DFT results

DFT (PBE) run on zinc metasilicate (ZnSiO3) in C2/m finished: mean electron mass = 0.37 electron masses
optB86b-vdW run on K2Li8TaNbO10 in P1, ε_biax = -0.8% in the (010) plane (remark: doubtful) finished: mean electron mass = 6.44 electron masses
r2SCAN meta-GGA run on CuScCl4 in P2/m, on the lattice of CuInCl4 (remark: doubtful) finished: mean electron mass = 1.85 electron masses
DFT (PBEsol) run on Sn3GeSSe7, freestanding sheet, isotropic in-plane strain of +2% (remark: doubtful) finished: mean electron mass = 0.36 electron masses
PBEsol+D3(BJ) run on As3N5 in Imm2, +1.2% biaxial strain in the (100) plane finished: mean electron mass = 0.28 electron masses
DFT (PBEsol) run on titanium dioxide (TiO2) in Fd-3m finished: mean electron mass = 0.90 electron masses [measured: TiO2 (anatase, I41/amd): electron mass = 1 m_e (smallest effective mass, slightly oxygen-deficient)]
DFT (PBEsol) run on AuLi2Cl3 in Cmcm finished: mean electron mass = 0.59 electron masses
DFT (PBE) run on SnSi3O8 in P2/m, (001) biaxial strain, ε_∥ = +1.6%, ε_⊥ = 0 finished: mean electron mass = 0.39 electron masses